{"formula": "beta-germanium nitride", "xc": "SCAN", "remark": "doubtful: it includes the strain energy of another functional's geometry", "formation energy per atom [eV/atom]": -0.13, "experimental value": "Ge3N4 (phase not stated): formation enthalpy -15.7 kcal/mol (298 K)"}
{"formula": "K2TaNbO6", "sg": "P4/mmm", "case": "neutral O vacancy (next to 2 Nb), 40-atom cell, from the pure elements", "xc": "MACE-MPA-0 (machine-learned potential)", "energy of formation [eV]": 4.41}